Simulation summary

the reaction Ru(CH3C(O)CHC(CH2)O)(acac)* → Ru(acac)* + CH3C(O)CHC(CH2)O* on Ru(0001) (acac: acetylacetonate) was studied in r2SCAN+rVV10//rev-vdW-DF2 (remark: the same calculation in rev-vdW-DF2 missed its lab check; the barrier may be too low, as DFT didn't follow the whole path; DFT didn't follow the whole path; an earlier saddle may be higher), where its energy barrier for the surface reaction from the adsorbed initial state equals 1.40 eV.

the reaction Mo(CH2CHCH2)(Cp)* → Mo(Cp)* + CH2CHCH2* on Mo(111) was studied in optB88-vdW//rev-vdW-DF2 (remark: the same calculation in rev-vdW-DF2 missed its lab check; the barrier may be too low, as DFT didn't follow the whole path), where its energy barrier for the surface reaction from the adsorbed initial state equals 0.35 eV.